Simulation summary

r2SCAN+rVV10 run on free-standing (011) slab of monoclinic (P21/c) Hf0.5Zr0.5O2 with 8 cation layers, alternate-plane Hf/Zr ordering, N-for-O substitution at 1 × (2 for 3) per 38 Å² of each face (remark: not checked against measurements) finished: ⟨q_Bader⟩ of cations in cation layer 1 (numbered from the higher-E_vac side) = 2.44 e, ⟨q_Bader⟩ of cations in cation layer 2 (numbered from the higher-E_vac side) = 2.56 e, ⟨q_Bader⟩ of cations in cation layer 3 (numbered from the higher-E_vac side) = 2.63 e, ⟨q_Bader⟩ of cations in cation layer 4 (numbered from the higher-E_vac side) = 2.66 e, ⟨q_Bader⟩ of cations in cation layer 5 (numbered from the higher-E_vac side) = 2.66 e, ⟨q_Bader⟩ of cations in cation layer 6 (numbered from the higher-E_vac side) = 2.64 e